Task: estimate the PET-OMAD-S (machine-learned potential) result for CsCl-type RuV ((111) biaxial strain, ε = -3%).
Answer: E<sub>strained</sub> − E<sub>unstrained</sub> 30.95 meV atom⁻¹ and average in-plane stress (tensile positive) -12.96 GPa

Q: What does HSE06 give for Cu2ZnSnSe3Te (Cm) (+1.2% biaxial strain in the (001) plane)?
A: The E<sub>strained</sub> − E<sub>unstrained</sub> is 1.539 meV atom⁻¹ and the average in-plane stress (tensile positive) is 0.820 GPa.

Q: What does r²SCAN give for YK<sub>2</sub>O<sub>6</sub>I (Fm-3m, No. 225) ((001) biaxial strain, ε = +1%)?
A: The E<sub>strained</sub> − E<sub>unstrained</sub> is 2.584 meV atom⁻¹ and the average in-plane stress (tensile positive) is 2.896 GPa.

Task: estimate the MS-PBEl result for GaNiTa (F-43m, No. 216) ((001) in-plane biaxial strain of +2%, no out-of-plane cell relaxation).
Answer: E<sub>strained</sub> − E<sub>unstrained</sub> 14.60 meV atom⁻¹ and average in-plane stress (tensile positive) 7.416 GPa